Computed values

crystal  case  functional  remark  Hf 4f7/2 core-level binding energy (CLBE, from the surface's pre-adsorption vacuum level, aligned to one measured peak) [eV]
fluorinated (-111) surface of monoclinic HfO2 with 18.3 F atoms per nm²  surface Hf atom (bonded to 3 O and 3 F, and to Cl of the adsorbate; 2.2 Å below the adsorbate-free surface's top heavy atom) beside intact adsorbed SiMe3Cl, coverage 0.76 per nm²  r2SCAN ΔSCF on r2SCAN+rVV10 geometries  its lab check passed, but had no case like this; the surface is metastable, as it has a lower form; its calibration, in a metal, may not carry over; a bond of the surface opens; less sure for a transition metal in a compound  24.67